MgSi3P2 (I-4m2, #119)
functional: DFT-r2SCAN
energy of formation: -0.3 eV/atom

HfZrTa2O9 (Pm, #6)
functional: DFT-HSE06
net moment: 0.0 μB/atom

LiSnMoF6 (P-31c), wavelength: 193
functional: HSE06 with independent particles, at long wavelengths
long-wave refractive index by independent particles on HSE06's bands: 1.66
long-wave birefringence by independent particles on HSE06's bands: 0.003

HgTiMoO6 (Pbcn, #60)
functional: r2SCANh
electronic permittivity: 5.71
lowest optical vibration at Γ: 19 cm⁻¹
highest vibration at Γ, with the longitudinal shift: 892 cm⁻¹

ZnGeSe3 (C2221, #20)
functional: DFT-HSE06
calculated least direct gap: 2.38 eV

BaZnSiS4 (Ama2, #40)
functional: r2SCAN+rVV10
energy of formation: -1.4 eV/atom

CrVON (Pmm2, #25)
functional: DFT-HSE06
calculated band gap: 0.3 eV

LiPd2Ga (P63/mmc)
functional: DFT-r2SCAN
phonon-limited resistivity at 300 K along the best direction in r2SCAN: 7.19 μΩ cm